Simulation summary

compound & system & functional & remark & vacuum-level shift ΔE$_{vac}$ from the unmodified surface, with the slab-interior potential as reference [eV] \\
\hline
OH/H-terminated GaN(10-10) (OH on every top Ga, H on every top N) with 4.1 HCl nm⁻² adsorbed & 0.99 nm² cell & r²SCAN+rVV10 & a rebuilt layer, which a real surface needn't reach & 1.34 \\